Compound & Space group & Case & Theory & Remark & Density of states within about 0.2 eV of the Fermi level [states/eV per atom] \\
\hline
(101)-oriented tetragonal Ag$_{4}$Al surface & #87 & 10.2 Å thick film & r2SCAN & doubtful & 0.326 \\